Simulation summary

Formula & Symmetry & System & Functional & n-type PF_max (600 K, τ = 10 fs) [μW/(cm K²)] & Maximum p-type power factor at 600 K (τ = 10 fs) [μW/(cm K²)] \\
\hline
potassium gold antimonide (K3Au3Sb2) & R-3m & temperature: 600, doping: 19 & a relaxation time of 10 fs in r2SCAN with spin-orbit coupling & 23.3 & 36.8 \\
praseodymium hydride (PrH3) & I4/mmm & - & a relaxation time of 10 fs in r2SCAN with spin-orbit coupling & 57.4 & 22.6 \\
hafnium sulfide (HfS3) & P21/m & temperature: 600, doping: 21 & a relaxation time of 10 fs in r2SCAN with spin-orbit coupling & 29.1 & 34.2 \\
lithium copper tantalum selenide (Li2CuTaSe4) & P-42m & temperature: 600, doping: 20 & a relaxation time of 10 fs in r2SCAN with spin-orbit coupling & 19.3 & 22.0 \\
indium hafnium chloride (In2HfCl6) & Fm-3m & temperature: 600, doping: 21 & a relaxation time of 10 fs in r2SCAN & 45.4 & 29.7 \\
Cs3Ag3As2 & R-3m & temperature: 600, doping: 19 & a relaxation time of 10 fs in PBEsol & 43.2 & 28.8 \\
SrNdON & P4/mmm & temperature: 600, doping: 20 & a relaxation time of 10 fs in r2SCAN & 23.6 & 39.3 \\